Calculated properties

SbTeCl (P3m1), neutral Te antisite on the Cl site (TeCl), 27-atom cell by r²SCAN+D3(BJ) => average displacement of first-nearest-neighbor atoms away from the defect site -0.075 Å, greatest distance moved by any host atom 0.087 Å
Pd2CuAs (Fm-3m), neutral Cu-on-As antisite, 32-atom cell by r²SCAN => average displacement of first-nearest-neighbor atoms away from the defect site 0.036 Å, greatest distance moved by any host atom 0.088 Å
Sc$_{5}$BiTe$_{4}$ (Immm), neutral Sc monovacancy (VSc) (site 3 of 3), 30-atom cell by r²SCAN => average displacement of first-nearest-neighbor atoms away from the defect site -0.019 Å, greatest distance moved by any host atom 0.038 Å
VNbCSn (P-3m1), neutral C monovacancy (v$_{C}$) (next to 6 V), 32-atom cell by r²SCAN => average displacement of first-nearest-neighbor atoms away from the defect site -0.056 Å, greatest distance moved by any host atom 0.057 Å
In$_{2}$CrMnO$_{6}$ (P1), neutral O monovacancy (VO) (site 2 of 6), 30-atom cell by HSE06 => average displacement of first-nearest-neighbor atoms away from the defect site -0.009 Å, greatest distance moved by any host atom 0.138 Å
Ta2TiC2Si (I4mm), neutral Ti vacancy, 30-atom cell by r²SCAN => average displacement of first-nearest-neighbor atoms away from the defect site 0.059 Å, greatest distance moved by any host atom 0.160 Å
TiPd$_{3}$Zn$_{2}$ (P4/mmm), neutral Ti monovacancy (VTi), 24-atom cell by r²SCAN => average displacement of first-nearest-neighbor atoms away from the defect site -0.054 Å, greatest distance moved by any host atom 0.097 Å
ScFe$_{8}$Al$_{3}$ (P3m1), neutral Al monovacancy (VAl) (next to 4 Al and 12 Fe), 36-atom cell by r²SCAN => average displacement of first-nearest-neighbor atoms away from the defect site 0.003 Å, greatest distance moved by any host atom 0.059 Å
Cs$_{2}$MgCrH$_{6}$ (P-3m1), neutral Cs monovacancy (VCs), 30-atom cell by r²SCAN => average displacement of first-nearest-neighbor atoms away from the defect site 0.049 Å, greatest distance moved by any host atom 0.140 Å
Zr$_{4}$PtSi (P4/mcc), neutral Pt antisite on the Zr site (PtZr), 24-atom cell by r²SCAN => average displacement of first-nearest-neighbor atoms away from the defect site -0.018 Å, greatest distance moved by any host atom 0.218 Å
HfZrGa$_{6}$ (P4/mmm), neutral Ga monovacancy (VGa) (next to 8 Ga and 4 Hf), 32-atom cell by r²SCAN => average displacement of first-nearest-neighbor atoms away from the defect site -0.064 Å, greatest distance moved by any host atom 0.122 Å
Sr3ScTa2O9 (P-3m1), neutral Sc-on-Sr antisite (site 2 of 2), 30-atom cell by r²SCAN => average displacement of first-nearest-neighbor atoms away from the defect site 0.012 Å, greatest distance moved by any host atom 0.084 Å
Zr3Ti2N5 (I4/mmm), neutral Zr-on-Ti antisite, 50-atom cell by r²SCAN => average displacement of first-nearest-neighbor atoms away from the defect site 0.049 Å, greatest distance moved by any host atom 0.077 Å
Mo$_{6}$CoAg (Pm-3), neutral Ag antisite on the Co site (AgCo), 32-atom cell by PBEsol => average displacement of first-nearest-neighbor atoms away from the defect site 0.074 Å, greatest distance moved by any host atom 0.077 Å
RhCo8 (I4/mmm), neutral Co vacancy (next to 10 Co and 2 Rh), 27-atom cell by PBEsol => average displacement of first-nearest-neighbor atoms away from the defect site 0.001 Å, greatest distance moved by any host atom 0.150 Å
Ta$_{2}$W$_{4}$Mo (R-3m), neutral W monovacancy (VW) (next to 3 Mo, 4 Ta and 7 W), 28-atom cell by r²SCAN => average displacement of first-nearest-neighbor atoms away from the defect site -0.027 Å, greatest distance moved by any host atom 0.084 Å
Cd7HgSe7Te (Cm), neutral Cd vacancy (site 2 of 7), 32-atom cell by r²SCAN => average displacement of first-nearest-neighbor atoms away from the defect site -0.117 Å, greatest distance moved by any host atom 0.202 Å
Sn2Ge5Si9 (P1), neutral Si vacancy (site 2 of 9), 32-atom cell by r²SCAN => average displacement of first-nearest-neighbor atoms away from the defect site -0.402 Å, greatest distance moved by any host atom 1.564 Å
MgCd$_{6}$Se$_{6}$Te (R3m), neutral Cd monovacancy (VCd) (site 5 of 6), 42-atom cell by r²SCAN => average displacement of first-nearest-neighbor atoms away from the defect site -0.154 Å, greatest distance moved by any host atom 0.212 Å
MgHf$_{3}$N$_{4}$ (Pm-3m), neutral N monovacancy (VN) (next to 6 Hf), 32-atom cell by r²SCAN => average displacement of first-nearest-neighbor atoms away from the defect site 0.042 Å, greatest distance moved by any host atom 0.042 Å
rock-salt silver bromide (Fm-3m), neutral Ag monovacancy (VAg), 32-atom cell by r²SCAN => average displacement of first-nearest-neighbor atoms away from the defect site 0.072 Å, greatest distance moved by any host atom 0.072 Å
NaAlP$_{2}$S$_{6}$ (Fdd2), neutral Al antisite on the Na site (AlNa), 40-atom cell by r²SCAN => average displacement of first-nearest-neighbor atoms away from the defect site 0.026 Å, greatest distance moved by any host atom 0.058 Å
K$_{2}$TiS$_{3}$ (C2/c), neutral S monovacancy (VS) (6-fold site), 24-atom cell by r²SCAN => average displacement of first-nearest-neighbor atoms away from the defect site 0.410 Å, greatest distance moved by any host atom 1.083 Å
HfZr4NbN6 (P3m1), neutral Zr vacancy (site 3 of 4), 36-atom cell by r²SCAN => average displacement of first-nearest-neighbor atoms away from the defect site 0.071 Å, greatest distance moved by any host atom 0.213 Å
WCrFeAl (F-43m), neutral Al antisite on the W site (AlW), 32-atom cell by PBEsol => average displacement of first-nearest-neighbor atoms away from the defect site -0.004 Å, greatest distance moved by any host atom 0.020 Å
La$_{4}$CuZn (P4/mmm), neutral La antisite on the Zn site (LaZn), 24-atom cell by r²SCAN => average displacement of first-nearest-neighbor atoms away from the defect site 0.271 Å, greatest distance moved by any host atom 0.271 Å
Sc$_{2}$HfTaC$_{4}$ (P2/m), neutral Sc monovacancy (VSc) (site 1 of 2), 32-atom cell by r²SCAN => average displacement of first-nearest-neighbor atoms away from the defect site 0.100 Å, greatest distance moved by any host atom 0.113 Å
Ba$_{4}$SnP (P4/mmm), neutral P monovacancy (VP), 24-atom cell by r²SCAN => average displacement of first-nearest-neighbor atoms away from the defect site 0.140 Å, greatest distance moved by any host atom 0.142 Å
HfMoN2 (P-6m2), neutral Mo-on-N antisite (next to 2 Hf and 3 Mo), 32-atom cell by PBEsol => average displacement of first-nearest-neighbor atoms away from the defect site 0.235 Å, greatest distance moved by any host atom 0.568 Å
Ti5NbC2N4 (P3m1), neutral C vacancy (site 2 of 2), 48-atom cell by r²SCAN => average displacement of first-nearest-neighbor atoms away from the defect site 0.079 Å
Sn2Ge5Si (Pm), neutral Sn vacancy (next to 2 Ge and 2 Si), 32-atom cell by r²SCAN => average displacement of first-nearest-neighbor atoms away from the defect site -0.292 Å, greatest distance moved by any host atom 0.388 Å
ZrPd$_{14}$In (P4/mmm), neutral Zr antisite on the Pd site (ZrPd) (site 2 of 5), 32-atom cell by r²SCAN => average displacement of first-nearest-neighbor atoms away from the defect site -0.008 Å, greatest distance moved by any host atom 0.012 Å